Task: estimate the PBEsol on rescaled r2SCAN geometries result for the substitutional-interstitial W-N pair (W on the Cu site) in Cu (space group Fm$\bar{3}$m) (supercell, N$_{sites}$ = 108) (remark: not checked against measurements).
Answer: binding energy of the lowest-energy configuration found (positive = attractive) 1.316 eV

Task: estimate the HSE06+rVV10 on r2SCAN+rVV10 geometries result for one Mn atom on free-standing monolayer h-BN with a 21.8° tilt boundary of pentagons and heptagons, with N-N bonds (remark: the same calculation in r2SCAN+rVV10 missed its lab check).
Answer: binding energy at the global-minimum site with respect to the free atom, positive if bound 0.56 eV, E$_{TS}$ − E$_{free}$ atom for penetration through the sheet 1.31 eV, lowest-energy-site energy with respect to an adatom on the pristine monolayer -0.38 eV and energy change from an adatom on the pristine sheet to the transition state for crossing the sheet 1.49 eV

Task: estimate the RPBE on r2SCAN+rVV10 geometries result for one Ca atom on free-standing graphene with a divacancy whose 4 rim atoms are replaced by N (remark: the same calculation in r2SCAN+rVV10 missed its lab check).
Answer: binding energy at the global-minimum site with respect to the free atom, positive if bound 5.32 eV, E$_{TS}$ − E$_{free}$ atom for penetration through the sheet -3.30 eV, lowest-energy-site energy with respect to an adatom on the pristine monolayer -4.97 eV and energy change from an adatom on the pristine sheet to the transition state for crossing the sheet -2.94 eV

Q: What does rev-vdW-DF2 on r2SCAN+rVV10 geometries give for cesium adatom on freestanding polycrystalline-type graphene with a 21.8° tilt grain boundary of pentagon-heptagon (5-7) dislocations (remark: the same calculation in r2SCAN+rVV10 missed its lab check)?
A: The binding energy at the global-minimum site with respect to the free atom, positive if bound is 2.01 eV, the E$_{TS}$ − E$_{free}$ atom for penetration through the sheet is 13.44 eV, the lowest-energy-site energy with respect to an adatom on the pristine monolayer is -0.48 eV and the energy change from an adatom on the pristine sheet to the transition state for crossing the sheet is 14.97 eV.

Q: What does PBEsol on rescaled r2SCAN geometries give for the defect pair of aluminum and off-center fluorine, each replacing one molybdenum atom, in Mo (space group Im$\bar{3}$m) (cell with 108 lattice sites, actual separation 1.91 Å, nominal site separation 3.15 Å, 4 bridging host atoms, F 4-fold coordinated to Mo) (remark: the same calculation in r2SCAN missed its lab check on indium's pairs in Cu and Ag; may include binding to the vacancy beside F)?
A: The binding energy E$_b$ (positive values indicate an attractive interaction) is 0.057 eV.

Task: estimate the HSE06+rVV10 on r2SCAN+rVV10 geometries result for one Mo atom on free-standing monolayer 1H-MoSe2 with one Mo vacancy (remark: the same calculation in r2SCAN+rVV10 missed its lab check).
Answer: binding energy at the global-minimum site with respect to the free atom, positive if bound 12.60 eV, E$_{TS}$ − E$_{free}$ atom for penetration through the sheet -4.60 eV, lowest-energy-site energy with respect to an adatom on the pristine monolayer -11.59 eV and energy change from an adatom on the pristine sheet to the transition state for crossing the sheet -3.59 eV

Q: What does HSE06+rVV10 on r2SCAN+rVV10 geometries give for free-standing monolayer 1H-MoS$_2$ with three empty S columns encircling one ring and one adsorbed Pt atom (remark: the same calculation in r2SCAN+rVV10 missed its lab check)?
A: The binding energy at the global-minimum site with respect to the free atom, positive if bound is 6.04 eV, the E$_{TS}$ − E$_{free}$ atom for penetration through the sheet is -5.22 eV, the lowest-energy-site energy with respect to an adatom on the pristine monolayer is -3.15 eV and the energy change from an adatom on the pristine sheet to the transition state for crossing the sheet is -2.34 eV.

Q: What does rev-vdW-DF2 give for one Zr atom on free-standing monolayer 1H-TaS2 with one S vacancy in the upper face (remark: the same calculation in r2SCAN+rVV10 missed its lab check)?
A: The binding energy at the global-minimum site with respect to the free atom, positive if bound is 6.82 eV, the E$_{TS}$ − E$_{free}$ atom for penetration through the sheet is -4.51 eV, the lowest-energy-site energy with respect to bulk zirconium is -0.47 eV, the E$_f$ of the penetration transition state (μ_Zr = bulk Zr) is 1.85 eV, the lowest-energy-site energy with respect to an adatom on the pristine monolayer is 0.65 eV and the energy change from an adatom on the pristine sheet to the transition state for crossing the sheet is 2.97 eV.

Task: estimate the r2SCAN+rVV10 result for a single S atom on free-standing nanoporous graphene (one hexagon of six C atoms removed, 6 pore-edge atoms substituted by O) (remark: barely checked against measurements).
Answer: E$_{ads}$ at the preferred site (vs. isolated atom, > 0 if bound) 1.82 eV

Task: estimate the RPBE on r2SCAN+rVV10 geometries result for single Sb atom on free-standing monolayer 1H-MoSe$_2$ with a V_MoSe3 vacancy complex (one Mo and three neighbouring Se, cut from the upper face) (remark: the same calculation in r2SCAN+rVV10 missed its lab check).
Answer: binding energy at the global-minimum site with respect to the free atom, positive if bound 1.98 eV, E$_{TS}$ − E$_{free}$ atom for penetration through the sheet -1.17 eV, lowest-energy-site energy with respect to an adatom on the pristine monolayer -2.05 eV and energy change from an adatom on the pristine sheet to the transition state for crossing the sheet -1.25 eV

Q: What does rev-vdW-DF2 on r2SCAN+rVV10 geometries give for one Ru atom on free-standing pristine monolayer InSe (remark: the same calculation in r2SCAN+rVV10 missed its lab check)?
A: The binding energy at the global-minimum site with respect to the free atom, positive if bound is 5.00 eV.

Task: estimate the r2SCAN+rVV10 on rev-vdW-DF2 geometries result for one K atom on free-standing monolayer 1H-TaS2 with one Ta vacancy (remark: this method missed its lab check; noisy, as this method makes the sheet falsely magnetic).
Answer: binding energy at the global-minimum site with respect to the free atom, positive if bound 3.77 eV, E$_{TS}$ − E$_{free}$ atom for penetration through the sheet -1.40 eV, lowest-energy-site energy with respect to an adatom on the pristine monolayer -0.26 eV and energy change from an adatom on the pristine sheet to the transition state for crossing the sheet 2.11 eV